Task: estimate the r²SCAN result for Mg₂Pd₃Ta (space group P4/mmm).
Answer: volume 16 Å³ per atom